Simulation summary

With r2SCAN, we obtain for Zn₂SiS₄ (I-42m) a bulk modulus B0 of 51 GPa.